Simulation summary

TiZn₂ (P3̄m1, No. 164) by r²SCAN+SOC → density of states N(E) averaged over approximately EF ± 0.2 eV 0.558 states/eV per atom